{"formula": "Au₅Zn₂Al₂", "sg": "#12", "case": "(001) surface, film thickness 10.4 Å", "xc": "r²SCAN+SOC", "remark": "doubtful: it includes the strain energy of another functional's geometry", "γ_surf [J/m2]": 0.66}